3C-SiC (F-43m), Mo on Si's site, neutral, 2 unpaired electrons, 1e20 defects/cm³
functional: r²SCAN + T-matrix and Boltzmann transport
remark: this method missed its lab check; leaves out scattering by the defect's spin or reorientation
mean phonon-defect scattering rate from the mass change alone (2 THz): 0.47 ns⁻¹
mean phonon-defect scattering rate from the mass change alone (3 THz): 3.3 ns⁻¹
mean phonon-defect scattering rate from the mass change alone (4 THz): 19 ns⁻¹
mean phonon-defect scattering rate from the mass change alone (6 THz): 320 ns⁻¹
mean phonon-defect scattering rate from the mass change alone (8 THz): 97 ns⁻¹
mean phonon-defect scattering rate from the mass change alone (12 THz): 56 ns⁻¹

C (No. 227), Hf on a lattice site, 1 × 10²⁰ neutral defects per cubic centimeter
functional: r²SCAN + T-matrix and Boltzmann transport
remark: this method missed its lab check
mean phonon-defect scattering rate from the mass change alone (4 THz): 24 ns⁻¹
mean phonon-defect scattering rate from the mass change alone (6 THz): 1300 ns⁻¹
mean phonon-defect scattering rate from the mass change alone (8 THz): 260 ns⁻¹
mean phonon-defect scattering rate from the mass change alone (12 THz): 76 ns⁻¹
mean phonon-defect scattering rate from the mass change alone (16 THz): 54 ns⁻¹
mean phonon-defect scattering rate from the mass change alone (24 THz): 76 ns⁻¹

α-GaN, Hf at the Ga position, [defect] = 1×10²⁰ cm⁻³, q = +1, ignoring scattering from mobile carriers
functional: PBEsol (partly with r²SCAN force constants) + T-matrix and Boltzmann transport
remark: the same calculation in r2SCAN missed its lab check on dopants that give free carriers; from a small supercell, whose images affect the defect strongly
mean phonon-defect scattering rate from the mass change alone (1 THz): 0.14 ns⁻¹
mean phonon-defect scattering rate from the mass change alone (1.5 THz): 0.85 ns⁻¹
mean phonon-defect scattering rate from the mass change alone (2 THz): 3.8 ns⁻¹
mean phonon-defect scattering rate from the mass change alone (3 THz): 75 ns⁻¹
mean phonon-defect scattering rate from the mass change alone (4 THz): 66 ns⁻¹
mean phonon-defect scattering rate from the mass change alone (6 THz): 30 ns⁻¹

c-BAs, Mg at the B position, [defect] = 1×10²⁰ cm⁻³, q = -1, ignoring scattering from mobile carriers
functional: PBEsol (partly with r²SCAN force constants) + T-matrix and Boltzmann transport
remark: the same calculation in r2SCAN missed its lab check on dopants that give free carriers
mean phonon-defect scattering rate from the mass change alone (1.5 THz): 0.0083 ns⁻¹
mean phonon-defect scattering rate from the mass change alone (2 THz): 0.028 ns⁻¹
mean phonon-defect scattering rate from the mass change alone (3 THz): 0.18 ns⁻¹
mean phonon-defect scattering rate from the mass change alone (4 THz): 1.1 ns⁻¹
mean phonon-defect scattering rate from the mass change alone (6 THz): 1.6 ns⁻¹
mean phonon-defect scattering rate from the mass change alone (8 THz): 0.36 ns⁻¹

B1 MgO, B at the Mg position, 1×10²⁰ cm⁻³ defects in the -1 charge state, B displaced from the lattice site on relaxation, without phonon–carrier scattering
functional: r²SCAN + T-matrix and Boltzmann transport
remark: this method missed its lab check on dopants that give free carriers
mean phonon-defect scattering rate from the mass change alone (2 THz): 0.026 ns⁻¹
mean phonon-defect scattering rate from the mass change alone (3 THz): 0.13 ns⁻¹
mean phonon-defect scattering rate from the mass change alone (4 THz): 0.43 ns⁻¹
mean phonon-defect scattering rate from the mass change alone (6 THz): 2.2 ns⁻¹
mean phonon-defect scattering rate from the mass change alone (8 THz): 8.9 ns⁻¹
mean phonon-defect scattering rate from the mass change alone (12 THz): 15 ns⁻¹

tetragonal rutile SnO2, Mg at the Sn position, [defect] = 1×10²⁰ cm⁻³, q = -2, ignoring scattering from mobile carriers
functional: HSE06 (partly with r²SCAN force constants) + T-matrix and Boltzmann transport
remark: the same calculation in r2SCAN missed its lab check on dopants that give free carriers
mean phonon-defect scattering rate from the mass change alone (1.5 THz): 0.44 ns⁻¹
mean phonon-defect scattering rate from the mass change alone (2 THz): 1.4 ns⁻¹
mean phonon-defect scattering rate from the mass change alone (3 THz): 7.7 ns⁻¹
mean phonon-defect scattering rate from the mass change alone (4 THz): 27 ns⁻¹
mean phonon-defect scattering rate from the mass change alone (6 THz): 60 ns⁻¹
mean phonon-defect scattering rate from the mass change alone (8 THz): 33 ns⁻¹

zincblende InP (No. 216), Se at the P position, [defect] = 1×10²⁰ cm⁻³, q = +1, ignoring scattering from mobile carriers
functional: PBEsol (partly with r²SCAN force constants) + T-matrix and Boltzmann transport
remark: the same calculation in r2SCAN missed its lab check on dopants that give free carriers
mean phonon-defect scattering rate from the mass change alone (0.5 THz): 0.011 ns⁻¹
mean phonon-defect scattering rate from the mass change alone (1 THz): 0.27 ns⁻¹
mean phonon-defect scattering rate from the mass change alone (1.5 THz): 4.2 ns⁻¹
mean phonon-defect scattering rate from the mass change alone (2 THz): 5.4 ns⁻¹
mean phonon-defect scattering rate from the mass change alone (3 THz): 0.71 ns⁻¹

zincblende GaAs (No. 216), La at the Ga position, 1×10²⁰ cm⁻³ neutral defects, La displaced from the lattice site after relaxation
functional: PBEsol (partly with r²SCAN force constants) + T-matrix and Boltzmann transport
remark: the same calculation in r2SCAN missed its lab check; from a small supercell, whose images affect the defect strongly
mean phonon-defect scattering rate from the mass change alone (0.5 THz): 0.014 ns⁻¹
mean phonon-defect scattering rate from the mass change alone (1 THz): 0.37 ns⁻¹
mean phonon-defect scattering rate from the mass change alone (1.5 THz): 7.1 ns⁻¹
mean phonon-defect scattering rate from the mass change alone (2 THz): 28 ns⁻¹
mean phonon-defect scattering rate from the mass change alone (3 THz): 14 ns⁻¹
mean phonon-defect scattering rate from the mass change alone (4 THz): 5.6 ns⁻¹

wurtzite AlN, As at the Al position, 1×10²⁰ cm⁻³ defects in the -2 charge state, As displaced from the lattice site on relaxation, without phonon–carrier scattering
functional: HSE06 (partly with r²SCAN force constants) + T-matrix and Boltzmann transport
remark: the same calculation in r2SCAN missed its lab check on dopants that give free carriers; from a small supercell, whose images affect the defect strongly
mean phonon-defect scattering rate from the mass change alone (2 THz): 0.44 ns⁻¹
mean phonon-defect scattering rate from the mass change alone (3 THz): 3.0 ns⁻¹
mean phonon-defect scattering rate from the mass change alone (4 THz): 15 ns⁻¹
mean phonon-defect scattering rate from the mass change alone (6 THz): 170 ns⁻¹
mean phonon-defect scattering rate from the mass change alone (8 THz): 60 ns⁻¹
mean phonon-defect scattering rate from the mass change alone (12 THz): 56 ns⁻¹

cubic BP, Mo at the B position, [defect] = 1×10²⁰ cm⁻³, q = -1, ignoring scattering from mobile carriers
functional: HSE06 (partly with r²SCAN force constants) + T-matrix and Boltzmann transport
remark: the same calculation in r2SCAN missed its lab check on dopants that give free carriers; from a small supercell, whose images affect the defect strongly
mean phonon-defect scattering rate from the mass change alone (1.5 THz): 0.29 ns⁻¹
mean phonon-defect scattering rate from the mass change alone (2 THz): 1.1 ns⁻¹
mean phonon-defect scattering rate from the mass change alone (3 THz): 9.2 ns⁻¹
mean phonon-defect scattering rate from the mass change alone (4 THz): 79 ns⁻¹
mean phonon-defect scattering rate from the mass change alone (6 THz): 180 ns⁻¹
mean phonon-defect scattering rate from the mass change alone (8 THz): 80 ns⁻¹

monoclinic HfO2, P at the Hf position, 1×10²⁰ cm⁻³ defects in the +1 charge state, P displaced from the lattice site on relaxation, without phonon–carrier scattering
functional: HSE06 (partly with r²SCAN force constants) + T-matrix and Boltzmann transport
remark: the same calculation in r2SCAN missed its lab check on dopants that give free carriers; the host's anharmonic force constants fit less well than usual
mean phonon-defect scattering rate from the mass change alone (1.5 THz): 0.68 ns⁻¹
mean phonon-defect scattering rate from the mass change alone (2 THz): 2.1 ns⁻¹
mean phonon-defect scattering rate from the mass change alone (3 THz): 12 ns⁻¹
mean phonon-defect scattering rate from the mass change alone (4 THz): 37 ns⁻¹
mean phonon-defect scattering rate from the mass change alone (6 THz): 51 ns⁻¹
mean phonon-defect scattering rate from the mass change alone (8 THz): 20 ns⁻¹

zincblende Ge0.5Si0.5, Nb at the Ge position, chemically ordered cell, 1E20 defects/cc, each of charge +1, Nb relaxes away from the substitutional site, carrier scattering of phonons omitted
functional: r²SCAN + T-matrix and Boltzmann transport
remark: this method missed its lab check on dopants that give free carriers; the real, disordered material conducts heat much less well
mean phonon-defect scattering rate from the mass change alone (0.5 THz): 0.00077 ns⁻¹
mean phonon-defect scattering rate from the mass change alone (1 THz): 0.014 ns⁻¹
mean phonon-defect scattering rate from the mass change alone (1.5 THz): 0.087 ns⁻¹
mean phonon-defect scattering rate from the mass change alone (2 THz): 0.43 ns⁻¹
mean phonon-defect scattering rate from the mass change alone (3 THz): 6.8 ns⁻¹
mean phonon-defect scattering rate from the mass change alone (4 THz): 5.6 ns⁻¹